Simulation summary

Q: What does DD-PBE0 on HSE06 geometries give for the B<sub>Ga</sub>–O<sub>As</sub> center in cubic GaAs (charge 0, spin 1/2, about C3v symmetry, nucleus: Ga with 4 As at 2.45 to 2.46 Å, 6.51 Å from the atom with the most spin, mean of 3 alike) (remark: this charge is never the stable one; the isotropic part lacks core polarization)?
A: The isotropic ⁶⁹Ga hyperfine coupling a is 24.9 MHz and the axial ⁶⁹Ga hyperfine coupling b (A∥ = a + 2b) is 0.56 MHz.

Task: estimate the PBEsol ΔSCF on r2SCAN+rVV10 geometries result for an Al atom (bonded to 2 C and Cl, and to O of the surface) of intact adsorbed AlMe2Cl on HfO<sub>2</sub>(001) (monoclinic, clean surface) (coverage 0.95 per nm²) (remark: its lab check passed, but had no case like this; the surface is metastable, as it has a lower form; its calibration, in a metal, may not carry over; a bond of the surface opens).
Answer: core-level Al 2p3/2 binding energy (from the vacuum level of the adsorbate-free surface, calibrated to one measured line) 78.52 eV

Q: What does r2SCAN on HSE06 geometries give for the Na<sub>Mg</sub>–Na<sub>Mg</sub> center in B1 MgO (charge 0, spin 1, about D2h symmetry) (remark: HSE06, which gave the structure, may spread the hole too far)?
A: The net spin on all the Mg atoms is -0.05 electrons, the net spin on all the Na atoms is 0.01 electrons and the net spin on all the O atoms is 2.03 electrons.

Q: What does transition-state theory on HSE06-D3(BJ)//r2SCAN+rVV10 with a ωB97M-V cluster correction give for the etch step (*O)3SiF + HF(g) → (*O)2SiF2 + *OH (HF breaking the Si-O back bond) on α-quartz SiO<sub>2</sub>(10-10) with a vicinal silanol density of 7.6 nm⁻² (1.31 nm² cell) (remark: r2SCAN+rVV10 missed its lab check on barriers; a lower path may exist)?
A: The log10 of the rate of crossing the barrier in s⁻¹ (from the gas at 1 Torr, per free site, 250 °C) is -10.0, the log10 of the rate of crossing the barrier in s⁻¹ (from the gas at 1 Torr, per free site, 600 °C) is -5.1, the log10 of the rate constant of crossing the barrier in s⁻¹ (from the adsorbed state, 25 °C) is -19.1, the log10 of the rate constant of crossing the barrier in s⁻¹ (from the adsorbed state, 250 °C) is -5.6 and the log10 of the rate constant of crossing the barrier in s⁻¹ (from the adsorbed state, 600 °C) is 1.5.

Q: What does HSE give for the Si<sub>Hf</sub>–Si<sub>Hf</sub> center in zircon-type HfSiO<sub>4</sub> (charge +1, spin 1/2, about C1 symmetry, nucleus: Hf with 8 O at 2.11 to 2.28 Å, 4.55 Å from the atom with the most spin) (remark: the isotropic part lacks core polarization)?
A: The principal ¹⁷⁷Hf hyperfine value (smallest in size) is -1.17 MHz, the principal ¹⁷⁷Hf hyperfine value (middle in size) is -1.27 MHz and the principal ¹⁷⁷Hf hyperfine value (largest in size) is -1.36 MHz.

Task: estimate the rev-vdW-DF2 on r2SCAN+rVV10 geometries result for the reaction Si-CH3 + H2S → Si-SH + CH4 of one molecule with one Si-CH3 bond in a-SiC:H with 42 at.% H (modeled as Si<sub>40</sub>C<sub>44</sub>H<sub>60</sub>) (at one 1.87 Å bond picked for a low transition state, with the attacked Si bonded to 1 H and 3 C, and the leaving C to 3 H and 1 Si at angles of 107°, 112° and 114° to the bond) (remark: the same calculation in r2SCAN+rVV10 missed its lab check on reaction energies; the glass is a bond-switching model).
Answer: reaction energy (from the free gas and the empty glass, with the by-product removed to the gas, negative if favourable) -0.80 eV

Q: What does HSE give for the point defect Ni<sub>Al</sub> in rhombohedral LaAlO<sub>3</sub> (net spin 0 μB at charge +1 and 1 μB at charge 0) (remark: such barriers missed their lab check, and real ones can be far lower)?
A: The Marcus capture barrier (electron capture at charge +1) is 2.06 eV, the classical capture barrier from the configuration-coordinate curves (hole capture at charge 0) is 0.00 eV and the Marcus capture barrier (hole capture at charge 0) is 0.00 eV.

Task: estimate the HSE result for the point defect Ge<sub>Bi</sub> in rhombohedral Bi<sub>2</sub>Se<sub>3</sub> (remark: spin-orbit coupling matters here, and is left out; this method missed its lab check).
Answer: transition level above valence band (+1/-1) 0.37 eV and transition level below conduction band (+1/-1) 0.47 eV